Calculated properties

## gas-phase reaction BH3(PH3) → BH3 + PH3
a collision-limit estimate on PBE0-D3(BJ) results
remark: not checked against measurements
common logarithm of an upper bound on the high-pressure-limit rate constant in s⁻¹ at 200 °C: 4.3
common logarithm of an upper bound on the high-pressure-limit rate constant in s⁻¹ at 300 °C: 6.5
common logarithm of an upper bound on the high-pressure-limit rate constant in s⁻¹ at 400 °C: 8.0

## SrHfO3 crystallized in a perovskite lattice, P-1 film in (110) orientation, strained 0% along both in-plane directions
r2SCAN+rVV10 results
remark: not checked against measurements
O-projected weight of the valence band edge: 0.93
fractional contribution of hafnium to the conduction band edge: 0.83
fractional contribution of strontium to the conduction band edge: 0.11
fractional contribution of oxygen to the conduction band edge: 0.06

## beta-Si3N4, interstitial C atom, net spin moment: 0 μB for charge +2, 1 μB for charge +1
HISS results
generalized coordinate change ΔQ, charge states +2/+1: 4.10 amu^½ Å
maximum ionic displacement between the +2 and +1 charge states: 0.53 angstrom

## gas-phase dissociative electron attachment e⁻ + AlHEt2 → AlEt2⁻ + H
CCSD(T)//ωB97X-D3(BJ) results
remark: not checked against measurements
thermochemical threshold at 0 K: 2.53 eV

## layered hexagonal (held flat) ZnO with Mg on 50% of the cation sites, stress-free, one quasi-random Zn24Mg24O48 cell
r2SCAN+rVV10 results
remark: not checked against measurements
cell parameter a: 3.453 angstrom
lattice parameter c: 4.285 angstrom

## gas-phase ion-pair formation e⁻ + GaMeBr → GaBr⁻ + CH3⁺ + e⁻
ωB97M-V//ωB97X-D3(BJ) results
remark: not checked against measurements
thermochemical threshold at 0 K: 10.29 eV

## isolated V⁰–Cu⁰ atom pair, head-on impact, CM-frame energies, lowest electronic state obtained
scalar-relativistic MP2 results
remark: not checked against measurements
apsis of the collision at 1 eV: 1.763 angstrom
apsis of the collision at 3 eV: 1.632 angstrom
apsis of the collision at 10 eV: 1.401 angstrom
apsis of the collision at 100 eV: 0.933 angstrom
apsis of the collision at 300 eV: 0.715 angstrom
apsis of the collision at 1000 eV: 0.518 angstrom

## Al (Fm-3m), tensile loading in the [111] direction, uniaxial stress state
DFT-r2SCAN results
remark: this method missed its lab check; in r2SCAN an instability sets in before the peak
ideal strength in tension (first peak of the true stress vs. strain curve): 12.4 GPa
σ_ideal/E: 0.100